compound	symmetry	system	functional	calculated widest DOS gap near the Fermi level EF [eV]	calculated highest occupied to lowest unoccupied eigenvalue gap [eV]
SnGe3Si2N8	No. 6	neutral Sn-on-Si antisite (site 2 of 2), supercell size: 28 atoms	HSE06@PBE	3.281	3.281
LiMnNbO4	No. 95	neutral Li-site vacancy, supercell size: 28 atoms	DFT-r2SCAN	1.761	0.000
Sr6AlGaN6	No. 174	-	PBE0	2.128	2.128
Si3Ge2Sn	No. 156	-	DFT-HSE06	0.709	0.709